Computed values

- SnY4S7 (space group P-3m1), at 1.5 GPa: HSE06 computed band gap 2.02 eV
- orthorhombic RuPuB₄ (space group Cmmm): PET-OMat-S (machine-learned potential) (remark: not the ground state) volume 10.2 Å³ per atom